First-principles data

Sn substituting for one Ta atom at a depth of 4.2 Å in Si-terminated TaSi<sub>2</sub>(10-12) / rev-vdW-DF2 (remark: metastable, as a structure with a displaced host atom lies lower) / height of Sn above the clean surface's top atoms -4.00 Å / displacement of Sn from the lattice site 0.15 Å / distance from Sn to the nearest Si 2.72 Å / distance from Sn to the nearest Ta 3.03 Å / Bader charge of Sn 0.32 e / largest displacement of a host atom 0.34 Å
SiGe (F-43m) with In on 6.25% of the Ge sites (1.5×10²¹ cm⁻³), ordered alloy, periodic array of neutral dopants, at the undoped r2SCAN lattice, no spin-orbit coupling / LAK on r2SCAN geometries (remark: not checked against measurements; the mass is rough, as the band is strongly mixed) / band velocity relative to the undoped band's (corrected for the array's band folding, at the Fermi surface) 0.98
decomposition of chemisorbed or physisorbed Al(CH<sub>3</sub>)<sub>3</sub>F to surface-bound Al(CH<sub>3</sub>)<sub>3</sub> and F on Al/Rh-terminated RhAl(110) / RPBE//rev-vdW-DF2 (remark: this method puts whole depositions too far uphill) / reaction energy (each species adsorbed separately) 0.08 eV
hydroxylated monoclinic ZrO<sub>2</sub>(-111) surface (4.5 bridging OH/nm²), C atom (in C2H5S; bonded to 3 H and C) of the adsorbed product of the step OH* + EtSH → SEt* + H2O, coverage 0.75 per nm² / HSE06 ΔSCF on r2SCAN+rVV10 geometries (remark: not checked against measurements; the product may have lower forms) / core-level C 1s binding-energy shift (relative to C bonded to 3 H and C in gaseous EtSH) -1.67 eV
the aqueous cleavage of the Si-O bond of Si(NHSiH3)2(OH)-OSiH3 (a cluster model of silicon oxynitride) by HF with H3O⁺, 3 further explicit waters, etchant at 1 mol/L, its parts already together, associative path / ωB97M-V/SMD//B3LYP-D4 (remark: this method missed its lab check) / gas-phase electronic part of the Gibbs energy barrier at 25 °C 22.5 kJ/mol / continuum solvation part of the Gibbs energy barrier at 25 °C 19.6 kJ/mol / zero-point part of the Gibbs energy barrier at 25 °C -1.7 kJ/mol / thermal enthalpy part of the Gibbs energy barrier at 25 °C -1.4 kJ/mol / entropic (-TΔS) part of the Gibbs energy barrier at 25 °C 1.6 kJ/mol
gaseous AlEt3(py), py: pyridine / PBE0-D3(BJ) / dipole moment 6.55 D / HOMO energy -6.06 eV / calculated HOMO-LUMO gap 4.00 eV / zero-point energy 747.7 kJ/mol / standard entropy at 298 K 553 J/(mol K) / harmonic wavenumber of the strongest infrared band 3015 cm-1
antipolar orthorhombic (Pbca) ZrO2 with Gd on 6.25% of the cation sites and compensating vacancies on 1.56% of the O sites, clamped to the polar phase's (001) plane at +2% biaxial strain, in its own lowest orientation, one quasi-random Zr30Gd2O63 cell / HSE06 on r2SCAN+rVV10 geometries (remark: not checked against measurements; 4f levels left out) / calculated band gap (counting any defect levels) 4.97 eV
bare Ru(0001), surface Ru atom (bonded to 9 Ru, and to 2 O of the adsorbate; 0.1 Å above the adsorbate-free surface's top heavy atom; one of 2 alike) beside reacted O3 (split into 3 × O (on Ru)), coverage 0.99 per nm² / PBEsol ΔSCF on r2SCAN+rVV10 geometries (remark: other products may be lower) / core-level Ru 3d5/2 binding energy (from the Fermi level, calibrated to one measured line) 280.24 eV / core-level Ru 3d5/2 binding-energy shift (relative to the substrate's own line) 0.25 eV
amorphous InGaZnO4, In atom (neighbours O at 2.10, 2.11, 2.12, 2.14, 2.15 and 2.51 Å; nearest metal Zn at 3.09 Å; 3.1 Å from the defect) at interstitial H (charge +1; as a hydroxyl; nearest metals In at 2.5 Å, In at 2.7 Å, Ga at 2.7 Å, Ga at 2.9 Å and In at 3.1 Å) / r2SCAN (remark: such values missed their lab check, which had only other elements; a learned potential made the glass) / quadrupole coupling C_Q of ¹¹⁵In 256 MHz / field-gradient asymmetry η 0.25
La<sub>2</sub>Ni<sub>2</sub>I [P-6m2, hexagonal], r2SCAN structure / LAK + Boltzmann transport with a constant mean free path (remark: not checked against measurements; without dispersion, so weakly bound layers or chains may lie too far apart) / transverse orbital magnetoresistance Δρ/ρ (averaged over three axes, with field times mean free path at 100 T nm) 2.3 % / transverse orbital magnetoresistance Δρ/ρ (averaged over three axes, with field times mean free path at 1000 T nm) 57 % / longitudinal orbital magnetoresistance Δρ/ρ (averaged over three axes, with field times mean free path at 100 T nm) 0.52 % / longitudinal orbital magnetoresistance Δρ/ρ (averaged over three axes, with field times mean free path at 1000 T nm) 11 %
(Ca, Zr) co-doped layered hexagonal GaN with 4.17% Ca and 4.17% Zr on the cation sites, layers held flat, stress-free, one quasi-random Ga44Ca2Zr2N48 cell / r2SCAN+rVV10 / mean Bader charge of Ga 1.69 e / mean Bader charge of Ca 1.42 e / mean Bader charge of Zr 2.34 e / mean Bader charge of N -1.71 e
4H-SiC [P63mc], interstitial C next to interstitial F, 4H polytype, charge -2, spin 1/2, about Cs symmetry, nucleus: Si with 5 C at 1.90 to 1.93 Å, 1.93 Å from the atom with the most spin / HSE06 / net spin on the atom (in its Voronoi cell) 0.061 electrons / net s spin on the atom (in its PAW sphere) -0.005 electrons / net p spin on the atom (in its PAW sphere) -0.002 electrons / net d spin on the atom (in its PAW sphere) 0.043 electrons
gaseous MgBr2, name: magnesium dibromide / CCSD(T)//ωB97X-D3(BJ) (remark: not checked against measurements) / adiabatic ionization energy 10.51 eV / vertical electron affinity 0.56 eV / adiabatic electron affinity 1.17 eV / anion vertical detachment energy 1.91 eV
electron-impact fragmentation of Fe(C<sub>2</sub>H<sub>4</sub>)(CO)<sub>4</sub> gas into the anion Fe(C<sub>2</sub>H<sub>4</sub>)(CO)<sub>3</sub>⁻ and the cation CO⁺ / r2SCAN-D4//ωB97X-D3(BJ) (remark: not checked against measurements; the double hybrid and the other functionals disagree) / thermochemical threshold energy at 0 K 13.25 eV
amorphous Ga-Zn oxide (Ga:Zn = 1:2), O atom (bonded to 1 Ga and 3 Zn at 1.91 to 2.04 Å), defect-free, quenched sample 1 / LAK on r2SCAN geometries (remark: such values missed their lab check; a learned potential made the glass) / quadrupole coupling C_Q of ¹⁷O 1.71 MHz
amorphous In-Ga-Zn oxide (In:Ga:Zn = 1:3:6), Zn atom (neighbours O at 1.94, 1.97, 1.99 and 2.02 Å; nearest metal Ga at 2.86 Å; 2.21 Å from the defect) at interstitial H (charge +1; as a hydroxyl; nearest metals Zn at 2.2 Å, Zn at 2.4 Å, Zn at 2.4 Å, Ga at 2.6 Å and Zn at 2.8 Å) / HSE06 ΔSCF on r2SCAN geometries (remark: not checked against measurements; a learned potential made the glass; includes a lasting rearrangement of the glass; without the cell's charged background, about 0.2 eV higher per unit of positive charge) / core-level Zn 2p binding-energy shift (relative to its element's mean in the defect-free film) 0.58 eV
bimolecular gas-phase exchange SiH<sub>2</sub>I<sub>2</sub> + Zn(C<sub>2</sub>H<sub>5</sub>)<sub>2</sub> → SiH<sub>2</sub>ICH<sub>2</sub>CH<sub>3</sub> + Zn(C<sub>2</sub>H<sub>5</sub>)I / PW6B95-D3(BJ)//ωB97X-D3(BJ) (remark: not checked against measurements) / activation enthalpy at 298 K (from separated reactants, singlet path) 45.9 kJ/mol
amorphous Si3N4 with 4.3 NH2 and 4.3 NH per nm², carrying the product of Ru(tmm)(CO)3 → Ru(tmm)(CO)2* + CO, H2 adsorbed, 1.16 nm² cell / rev-vdW-DF2//r2SCAN+rVV10 (remark: not checked against measurements; one patch of a glass that a learned potential made; the slab has a lower form) / molecular adsorption energy (negative if bound) -0.09 eV
dissociative electron capture by gaseous Al(CF<sub>3</sub>)<sub>2</sub> to form the Al(CF<sub>3</sub>)⁻ anion and neutral CF<sub>3</sub> / PBE0-D3(BJ)//ωB97X-D3(BJ) (remark: not checked against measurements) / thermochemical threshold energy at 0 K 0.87 eV
one phosphorus atom incorporated on the silicon sublattice of Ti<sub>5</sub>Si<sub>3</sub> at 2.6 Å below the Si/Ti-terminated (0001) face / rev-vdW-DF2 / height of P above the clean surface's top atoms -2.61 Å / displacement of P from the lattice site 0.06 Å / distance from P to the nearest Ti 2.54 Å / distance from P to the nearest Si 3.06 Å / Bader charge of P -1.76 e / largest displacement of a host atom 0.07 Å
F-43m InP with [Te_P] = 1.2×10²¹ cm⁻³ (6.25% of P sites), periodic array of neutral dopants, at the undoped r2SCAN+rVV10 lattice, no spin-orbit coupling / LAK on r2SCAN geometries (remark: not checked against measurements) / dopant scattering potential for electrons (rms matrix element times cell volume, between states 1.07 Å⁻¹ apart and 0.81 eV from the band edge) 16 eV Å³
regular-density glassy SiO<sub>2</sub> (structure created by bond switching), reaction Si-O + HF → Si-F + H-O of one molecule with one Si-O bond, at one 1.63 Å bond picked as typical, with the attacked Si bonded to 4 O, and the leaving O to 2 Si at an angle of 130° to the bond / rev-vdW-DF2 on r2SCAN+rVV10 geometries (remark: the same calculation in r2SCAN+rVV10 missed its lab check on reaction energies; the glass is a bond-switching model) / reaction energy (from the free gas and the empty glass, negative if favourable) -0.02 eV
the reaction Ni(tmeda)(C2H5)Cl* → Ni(tmeda)Cl* + C2H5* on Al/Ni-terminated NiAl(110), tmeda: tetramethylethylenediamine / rev-vdW-DF2 / Ni-C distance in the transition state (breaking bond) 2.28 Å / magnitude of the transition state's imaginary frequency (rigid slab) 351 cm-1 / net Bader charge on the adsorbate in the transition state -0.05 e / zero-point correction to the forward barrier -0.08 eV
monoclinic (P21/c) HfO<sub>2</sub> with Nb on 3.12% of cation sites and N on 1.56% of anion sites, stress-free, one quasi-random Hf31NbO63N cell / r2SCAN+rVV10 / mean Bader charge of Nb 2.78 e / mean Bader charge of Hf 2.72 e / mean Bader charge of O -1.36 e / mean Bader charge of N -1.62 e